{"compound": "hP16-tungsten triboride", "space_group": "P63/mmc, #194", "method": "HSE03", "electronic DOS in a window of about ±0.4 eV centered on the Fermi energy [states/eV per atom]": 0.070}
{"compound": "Pt4Ag5", "space_group": "I4/mmm", "system": "neutral Ag-on-Pt antisite, 27-atom cell", "method": "optB88-vdW", "electronic DOS in a window of about ±0.4 eV centered on the Fermi energy [states/eV per atom]": 0.581}
{"compound": "trigonal TaPt2SSe5", "space_group": "P3m1, #156", "system": "neutral v_Se defect (site 5 of 5), cell size N_atoms = 36", "method": "HSE06+D3(BJ)", "electronic DOS in a window of about ±0.4 eV centered on the Fermi energy [states/eV per atom]": 0.222}
{"compound": "tetragonal Nb2Ni9Cu", "space_group": "P4/mmm, #123", "system": "Co_Cu defect, 1 out of 4", "method": "r2SCAN", "electronic DOS in a window of about ±0.4 eV centered on the Fermi energy [states/eV per atom]": 0.586, "spin polarization near the Fermi level [%]": -21.63, "net spin magnetic moment per cell [Bohr magnetons]": 3.728, "maximum site-projected spin moment [Bohr magnetons]": 2.183}
{"compound": "trigonal Nb5WC3", "space_group": "P3m1, #156", "system": "Ta_W defect, 1 out of 4", "method": "vdW-DF", "electronic DOS in a window of about ±0.4 eV centered on the Fermi energy [states/eV per atom]": 0.461}
{"compound": "Ge3C2", "space_group": "I-4m2", "system": "neutral C vacancy (site 1 of 2), 50-atom cell", "method": "r2SCAN", "electronic DOS in a window of about ±0.4 eV centered on the Fermi energy [states/eV per atom]": 0.129}
{"compound": "CaAl2Si2", "space_group": "P63/mmc", "system": "As substituting for Si, 1 in 12", "method": "HSE06", "electronic DOS in a window of about ±0.4 eV centered on the Fermi energy [states/eV per atom]": 0.121}
{"compound": "monoclinic Ca6IrAg5", "space_group": "C2/m, #12", "system": "Pt_Ag defect (next to 8 Ca), 1 out of 15", "method": "mBEEF", "electronic DOS in a window of about ±0.4 eV centered on the Fermi energy [states/eV per atom]": 0.519}
{"compound": "monoclinic MgZr3Ni8", "space_group": "Cm, #8", "method": "BEEF-vdW", "electronic DOS in a window of about ±0.4 eV centered on the Fermi energy [states/eV per atom]": 0.812}
{"compound": "tetragonal Ta2CuAl5", "space_group": "P4/mmm, #123", "system": "Zn_Cu defect, 1 out of 4", "method": "PBEsol", "electronic DOS in a window of about ±0.4 eV centered on the Fermi energy [states/eV per atom]": 0.473}
{"compound": "tetragonal Ti3Fe4Ga", "space_group": "P4/mmm, #123", "method": "SOGGA11", "remark": "doubtful", "electronic DOS in a window of about ±0.4 eV centered on the Fermi energy [states/eV per atom]": 0.746}
{"compound": "rhombohedral barium chromate(V) (Ba3Cr2O8)", "space_group": "R-3m, #166", "system": "Fe_Cr defect, 1 out of 4", "method": "HSE06", "electronic DOS in a window of about ±0.4 eV centered on the Fermi energy [states/eV per atom]": 0.004, "net spin magnetic moment per cell [Bohr magnetons]": 6, "maximum site-projected spin moment [Bohr magnetons]": 3.096}